First-principles data

Formula  Case  Functional  Remark  Result
reaction Ni(iPr-amd)2* → Ni(iPr-amd)* + iPr-amd* on Al/Ni-terminated NiAl(110) precovered with 3.0 C2H5 per nm²  1.64 nm² cell, iPr-amd: N,N'-diisopropylacetamidinate  harmonic transition-state theory on optB88-vdW//rev-vdW-DF2  the same calculation in rev-vdW-DF2 missed its lab check on clean surfaces' barriers; the surface itself rearranges; any barrier to entering the layer is left out; DFT didn't follow the whole path; may be too fast, as any rise to the separated fragments isn't counted  common logarithm of the reaction probability per surface collision from the gas phase at 300 °C, layer blocking not included 0.0
decomposition of Si₂H₆* to SiH₃SiH₂* + H* over silicon-terminated TaSi₂(101̄2) with preadsorbed fluorine (15.7 atoms/nm²)  in-plane cell area 1.53 nm²  harmonic transition-state theory on rev-vdW-DF2  this method missed its lab check on clean surfaces' barriers; the layer has a lower arrangement that the search missed; the surface itself rearranges; counts from the reactant's rearranged layer; the search may have missed a lower arrangement of the layer; may include a further rebuilding of the surface  common logarithm of the reaction probability per surface collision from the gas phase at 300 °C, layer blocking not included -7.2
elementary step HI_ad → H_ad + I_ad on the Ru(0001) surface in the presence of 2.9 coadsorbed CH₂CHCH₂ per nm²  in-plane cell area 1.02 nm²  harmonic transition-state theory on RPBE//rev-vdW-DF2  any barrier to entering the layer is left out  common logarithm of the reaction probability per surface collision from the gas phase at 300 °C, layer blocking not included -4.3
reaction Al(N(CH3)2)3* → Al(N(CH3)2)2* + N(CH3)2* on Al-terminated RuAl(100) precovered with 3.1 N(CH3)2 per nm²  in-plane cell area 1.61 nm²  harmonic transition-state theory on r2SCAN+rVV10//rev-vdW-DF2  the same calculation in rev-vdW-DF2 missed its lab check on clean surfaces' barriers; the layer rearranges into a higher form than its reference, and a lower one may exist; the search may have missed a lower arrangement of the layer; any barrier to entering the layer is left out; may be too fast, as any rise to the separated fragments isn't counted  common logarithm of the reaction probability per surface collision from the gas phase at 300 °C, layer blocking not included 0.0
the reaction Al(C2H5)3* → Al(C2H5)2* + C2H5* on Al/Ir-terminated IrAl(110) precovered with 2.9 PF3 per nm²  1.02 nm² cell  harmonic transition-state theory on rev-vdW-DF2  this method missed its lab check on clean surfaces' barriers; the barrier may be far too high, as the path may not begin at the reactant's lowest pose; the saddle has no imaginary mode on a rigid slab; may be too fast, as any rise to the separated fragments isn't counted  common logarithm of the reaction probability per surface collision from the gas phase at 300 °C, layer blocking not included -0.8
the reaction Ir(CH2CHCH2)(CO)3* → Ir(CH2CCH2)(CO)3* + H* on Ir(211) precovered with 5.5 H per nm²  1.82 nm² cell  harmonic transition-state theory on RPBE//rev-vdW-DF2  may be too fast, as any rise to the separated fragments isn't counted  common logarithm of the reaction probability per surface collision from the gas phase at 300 °C, layer blocking not included -3.0
the reaction H2O2* → OOH* + H* on Rh(111) precovered with 3.0 PF3 per nm²  1.01 nm² cell  harmonic transition-state theory on rev-vdW-DF2  this method missed its lab check on clean surfaces' barriers; any barrier to entering the layer is left out; only an estimate, as no saddle converged; further bonds break past the saddle  common logarithm of the reaction probability per surface collision from the gas phase at 300 °C, layer blocking not included -0.5
SiCl₃–Cl bond-breaking step SiCl₄* → SiCl₃* + Cl* on Ni-terminated δ-Ni₂Si(100) (b < a < c) with 7.6 O nm⁻² preadsorbed  in-plane cell area 1.05 nm²  harmonic transition-state theory on rev-vdW-DF2  this method missed its lab check on clean surfaces' barriers; the layer has a lower arrangement that the search missed; the surface itself rearranges; counts from the reactant's rearranged layer; may include a further rebuilding of the surface; any barrier to entering the layer is left out  common logarithm of the reaction probability per surface collision from the gas phase at 300 °C, layer blocking not included -4.4
N₂H₄(ad) → 2 NH₂(ad) on Mo(321) (CO precoverage: 9.0 nm⁻²)  in-plane cell area 1.11 nm²  harmonic transition-state theory on r2SCAN+rVV10//rev-vdW-DF2  the same calculation in rev-vdW-DF2 missed its lab check on clean surfaces' barriers; the layer has a lower arrangement that the search missed; counts from the reactant's rearranged layer; the search may have missed a lower arrangement of the layer; any barrier to entering the layer is left out  common logarithm of the reaction probability per surface collision from the gas phase at 300 °C, layer blocking not included 0.0
reaction Sc(Me-amd)3* → Sc(CH3NC(CH3)NCH2)(Me-amd)2* + H* on Al/Sc-terminated Al3Sc(111) precovered with 2.0 Me-amd per nm²  2.03 nm² cell, Me-amd: N,N'-dimethylacetamidinate  harmonic transition-state theory on r2SCAN+rVV10//rev-vdW-DF2  the same calculation in rev-vdW-DF2 missed its lab check on clean surfaces' barriers; the layer rearranges into a higher form than its reference, and a lower one may exist; any barrier to entering the layer is left out; may be too fast, as any rise to the separated fragments isn't counted  common logarithm of the reaction probability per surface collision from the gas phase at 300 °C, layer blocking not included -12.3
MoF₆* → MoF₅* + F* on the Si-terminated tetragonal MoSi₂(112) surface with 6.5 CH₃/nm² preadsorbed  in-plane cell area 1.24 nm²  harmonic transition-state theory on RPBE//rev-vdW-DF2  the layer has a lower arrangement that the search missed; the saddle has no imaginary mode on a rigid slab; the surface itself rearranges; the layer rearranges into a higher form than its reference, and a lower one may exist; may include a further rebuilding of the surface; any barrier to entering the layer is left out; the saddle is mainly another motion than the bond's breaking; may be too fast, as any rise to the separated fragments isn't counted  common logarithm of the reaction probability per surface collision from the gas phase at 300 °C, layer blocking not included -9.1
TiSi₂(111) surface reaction TiBr₄* → TiBr₃* + Br* (C54 structure, Si-terminated slab, 5.9 at./nm² of preadsorbed I)  in-plane cell area 1.36 nm²  harmonic transition-state theory on r2SCAN+rVV10//rev-vdW-DF2  the same calculation in rev-vdW-DF2 missed its lab check on clean surfaces' barriers; the layer has a lower arrangement that the search missed; the layer rearranges into a higher form than its reference, and a lower one may exist; any barrier to entering the layer is left out; only an estimate, as no saddle converged; may be too fast, as any rise to the separated fragments isn't counted  common logarithm of the reaction probability per surface collision from the gas phase at 300 °C, layer blocking not included -3.2
reaction Co(CO)₃(NO)* → Co(CO)₃* + NO* on Si-terminated CoSi₂(111) precovered with 5.4 CH₃ per nm²  in-plane cell area 1.12 nm²  harmonic transition-state theory on RPBE//rev-vdW-DF2  the surface itself rearranges; any barrier to entering the layer is left out; may be too fast, as any rise to the separated fragments isn't counted  common logarithm of the reaction probability per surface collision from the gas phase at 300 °C, layer blocking not included -15.9
the reaction HF* → F* + H* on Ru/Si-terminated CsCl-type RuSi(110) precovered with 10.3 F per nm²  0.97 nm² cell  harmonic transition-state theory on optB88-vdW//rev-vdW-DF2  the same calculation in rev-vdW-DF2 missed its lab check on clean surfaces' barriers; the layer has a lower arrangement that the search missed; the barrier may be too high, as the path starts above the reactants' lowest state; the surface itself rearranges; counts from the reactant's rearranged layer; the top may be too high, as its layer is in a higher form than the reactant's; the search may have missed a lower arrangement of the layer; may include a further rebuilding of the surface; the layer is metastable; a lower path, on which other bonds change too, may exist  common logarithm of the reaction probability per surface collision from the gas phase at 300 °C, layer blocking not included -11.1
the reaction Co(CH2CHCH2)(CO)3* → Co(CO)3* + CH2CHCH2* on Co(0001)  -  harmonic transition-state theory on optB88-vdW//rev-vdW-DF2  the same calculation in rev-vdW-DF2 missed its lab check on barriers; it probably has a faster way to split  common logarithm of the reaction probability per molecule striking the surface from the gas at 300 °C 0.0
surface reaction SiH₂I₂* → SiHI₂* + H* over MnP-structured RhSi(011), Si-terminated, axes b < a < c, with a preadsorbed F density of 10.1 per nm²  in-plane cell area 1.58 nm²  harmonic transition-state theory on rev-vdW-DF2  this method missed its lab check on clean surfaces' barriers; the layer has a lower arrangement that the search missed; the barrier may be too high, as the path starts above the reactants' lowest state; the surface itself rearranges; counts from the reactant's rearranged layer; the top may be too high, as its layer is in a higher form than the reactant's; may include a further rebuilding of the surface  common logarithm of the reaction probability per surface collision from the gas phase at 300 °C, layer blocking not included -12.7